Simulation summary

Q: What does RPBE ΔSCF on r²SCAN+rVV10 geometries give for a surface Ru atom (bonded to 9 Ru, and to F of the adsorbate; level with the adsorbate-free surface's top heavy atom; one of 9 alike) beside reacted ClF3 (split into Cl (on Ru) and 3 × F (on Ru)) on bare Ru(0001) (coverage 0.99 per nm²) (remark: its lab check passed, but had no case like this; other products may be lower)?
A: The binding energy of the Ru 3d5/2 photoemission line (zero at the Fermi level, calibrated using one measured line) is 279.74 eV and the ΔE$_B$(Ru 3d5/2) relative to the substrate line is -0.26 eV.